Simulation summary

Ac2PH2Cl in P-3m1 was studied in r²SCAN + SOC, where its energy separation of the spin-split valence bands equals 0.00 meV, its valence-band spin-splitting coefficient α equals 0.00 eV Å, its spin splitting ΔCB equals 0.00 meV and its k-linear conduction-band spin-splitting coefficient equals 0.00 eV Å.
Ta3Mn4Al in P4/mmm was studied in DFT-r2SCAN, where its interband contribution to ε2 at 0.5 eV equals 32, its interband contribution to ε2 at 0.75 eV equals 30, its interband contribution to ε2 at 1 eV equals 32, its interband contribution to ε2 at 1.25 eV equals 32, its interband contribution to ε2 at 1.5 eV equals 30 and its interband contribution to ε2 at 2 eV equals 29.
SrLaCuS3 in Cmcm was studied in DFT-r2SCAN, where its main component Vzz of the EFG tensor at Sr equals -3.53 ×10²¹ V/m², its asymmetry parameter η of the Sr EFG tensor equals 0.76, its magnitude of CQ(Sr) equals 26.0 MHz, its highest nuclear quadrupole resonance frequency of strontium equals 4.13 MHz, its main component Vzz of the EFG tensor at La equals 4.80 ×10²¹ V/m² and its asymmetry parameter η of the La EFG tensor equals 0.21.
Sr2PdGa3Sn4 in P-4m2 was studied in DFT-r2SCAN, where its ρλ along the worst axis equals 89.6 ×10⁻¹⁶ Ω m².
YbIrSi in Pnma was studied in DFT-r2SCAN, where its 3p-projected electron count per Si site in the occupied bands equals 2.7 and its occupied Si 3p band centre relative to EF equals -3.74 eV.
Within r²SCAN+rVV10, Sr5Bi2O2 in P4/mmm is found to have a mean Sr Bader volume of 20.2 Å^3, a mean Bi Bader volume of 58.3 Å^3 and a mean O Bader volume of 19.6 Å^3.
Within r²SCAN+U, NaMnAlF6 in P-31c is found to have a NN Al–F separation of 1.82 Å, a NN Mn–F separation of 2.15 Å and a NN Na–F separation of 2.22 Å.
Within r²SCAN+U+rVV10, belloite (Cu(OH)Cl) is found to have a Curie-Weiss temperature θCW of -56 K.
99Ru Mössbauer spectroscopy of Ba3Rh2RuO9 in R3m was studied in DFT-r2SCAN, where its Ru isomer shift relative to Ru metal equals -0.06 mm/s, its nuclear quadrupole coupling constant of ruthenium equals 0.24 mm/s, its main component Vzz of the EFG tensor at Ru equals 3.11 ×10²¹ V/m² and its asymmetry parameter η of the Ru EFG tensor equals 0.00.
Zr2NbB6 in P6/mmm was studied in DFT-r2SCAN, where its lightness in the CIE L*a*b* color space equals 76, its CIE 1976 a* coordinate equals -1, its b* (CIELAB color) equals 1 and its metric chroma C*ab equals 1.
Y2Pd4ZnGa3 in P-4m2 was studied in DFT-r2SCAN, where its main component Vzz of the EFG tensor at Y equals 4.07 ×10²¹ V/m², its asymmetry parameter η of the Y EFG tensor equals 0.13, its main component Vzz of the EFG tensor at Zn equals -3.06 ×10²¹ V/m², its asymmetry parameter η of the Zn EFG tensor equals 0.00, its magnitude of CQ(Zn) equals 9.03 MHz and its highest nuclear quadrupole resonance frequency of zinc equals 2.71 MHz.
Within DFT-r2SCAN, Sr3Ga4Al7 in C2/m is found to have a σ_abs/V for a small spherical nanoparticle in water at λ = 400–700 nm of 11 μm²/μm³ and a σ_abs/V for a small spherical nanoparticle in water at λ = 700–1350 nm of 4.3 μm²/μm³.
RhTiF6 in P-1 was studied in r²SCAN+U, where its mean Rh Bader volume equals 14.8 Å^3, its mean Ti Bader volume equals 6.6 Å^3 and its mean F Bader volume equals 14.0 Å^3.
BaPdAgAu in R3m was studied in DFT-r2SCAN, where its spectral width of the indefinite-permittivity range equals 0.00 eV and its ⟨ε2^inter⟩ (800–2500 nm) equals 16.
Within DFT-r2SCAN, TaV5C4 in C2/m is found to have a real relative permittivity (n² − k²) at 633 nm of 2.7 and an imaginary permittivity ε″ at 633 nm of 21.
Within r²SCAN+U, Pu2NCl3 in Iba2 is found to have a calculated energy gap of 1.53 eV.
Ba3Au2Ga2 in Immm was studied in DFT-r2SCAN, where its volume equals 31.7 Å³/atom.
Yb2Cu(BO3)2 in C2/m was studied in DFT-r2SCAN, where its ħω_p equals 0.55 eV, its rms band velocity at the Fermi level equals 0.28 ×10⁵ m/s, its product of resistivity and mean free path equals 60.0 ×10⁻¹⁶ Ω m², its minimum plasma energy ħω_p equals 0.31 eV, its highest plasma frequency ωp in any direction equals 0.79 eV and its resistivity–mean free path product along the best axis equals 36.1 ×10⁻¹⁶ Ω m².
MnAs2 in C2/m was studied in DFT-r2SCAN, where its ρλ along the worst axis equals 64.5 ×10⁻¹⁶ Ω m².
Within DFT-r2SCAN, LaNi4Al in P-6m2 is found to have a spectral width of the indefinite-permittivity range of 0.00 eV and a ⟨ε2^inter⟩ (800–2500 nm) of 48.
CdMn2Br6 in P-31m was studied in r²SCAN+U+rVV10, where its band gap pressure coefficient equals -0.3 meV/GPa, its calculated dE_g/d ln V equals 0.01 eV, its calculated aV (lowest direct gap) equals 0.01 eV, its d ln μ/d ln V of the magnetic moment μ equals 0.02 and its hydrostatic bulk modulus equals 19.3 GPa.
Within DFT-r2SCAN, Cr3Al in Pm-3n is found to have a main component Vzz of the EFG tensor at Cr of 0.62 ×10²¹ V/m², an asymmetry parameter η of the Cr EFG tensor of 0.75, a magnitude of CQ(Cr) of 2.27 MHz, a highest nuclear quadrupole resonance frequency of chromium of 1.23 MHz, a main component Vzz of the EFG tensor at Al of 0.77 ×10²¹ V/m² and an asymmetry parameter η of the Al EFG tensor of 0.00.
NaPb2LaS4 in I4/mmm was studied in r²SCAN+rVV10 shifted to the HSE06 gap, where its RI at 589 nm (polarization ⊥ c) equals 3.61 and its refractive index along the c axis at 589 nm equals 3.57.
Within DFT-r2SCAN, Cu6Zn in R-3 is found to have a mean Cu Bader volume of 11.7 Å^3 and a mean Zn Bader volume of 11.8 Å^3.